DFT results

ScZrRuIr (No. 216) by AM05 -> formation energy -0.79 eV per atom
Hf2TiN2 (C2/m) by rev-vdW-DF2 -> volume 13.0 Å³ per atom
BaCdH2O2At2 (Cm) by DSH -> calculated smallest direct gap 4.086 eV
FePd (No. 141) by DFT (PBEsol) -> volume 13.2 Å³ per atom
In2Ga3N2As3 (No. 44) by DFT (r2SCAN) -> formation energy -0.15 eV per atom
Ni6Ge2Si (No. 189), +1% biaxial strain in the (0001) plane by hybrid DFT (HSE06) -> calculated band gap 0.00 eV
NbSi2C3 (No. 156) by vdW-DF -> density of states within about 0.2 eV of the Fermi level 0.506 states/eV per atom
Y3Sc5O4 (No. 5) by SevenNet-0 (machine-learned potential) -> formation energy -1.96 eV per atom
Ga4AlP4As (No. 44), -1.6% biaxial strain in the (010) plane by DFT (r2SCAN) -> longest distance from Ga to its first shell of neighbours 2.415 Å, strain normal to the (010) plane 0.910 %
Ca4BiTe2Br (I4/mmm) by DFT (PBEsol) (remark: without LO-TO splitting) -> highest zone-center phonon 183 cm⁻¹
SrScInO4 (No. 36) by r²SCANh -> calculated band gap 4.69 eV
FrYSe2 (No. 166) by DFT (PBEsol) (remark: without LO-TO splitting) -> highest zone-center phonon 200 cm⁻¹